DFT results

[r²SCAN+rVV10] Sc8Te in I4/mmm, no. 139: formation energy per atom = -0.18 eV/atom
[DFT (r2SCAN)] Ba9Sn3O2 in P-3m1: formation energy per atom = -1.26 eV/atom
[DFT (r2SCAN)] CNi2Ta2Ti2 in I-4m2, no. 119: formation energy per atom = -0.52 eV/atom
[r²SCAN+rVV10] CuGaSnSe4 in I-4: formation energy per atom = -0.50 eV/atom
[DFT-PBEsol] Ca23O32Sn4Zn in Cmmm, no. 65: formation energy per atom = -2.75 eV/atom
[r²SCAN+U] O32SnSr16V7 in P-1, no. 2: formation energy per atom = -2.97 eV/atom
[DFT-PBEsol] Al2Ir3Ti3 in R3m, no. 160: formation energy per atom = -0.83 eV/atom
[DFT (r2SCAN)] Zn2Al2O5 in R3m: formation energy per atom = -2.48 eV/atom
[hybrid DFT (HSE06)] Ca3Bi2Ge3O12 in P21/m: formation energy per atom = -2.05 eV/atom
[DFT (r2SCAN)] C3Ti2V in Immm, no. 71: formation energy per atom = -0.83 eV/atom
[r²SCAN+D4] Bi3TeS2 in P-3m1: formation energy per atom = -0.30 eV/atom
[DFT (r2SCAN)] Ba2O5Ru in I4mm, no. 107: formation energy per atom = -2.06 eV/atom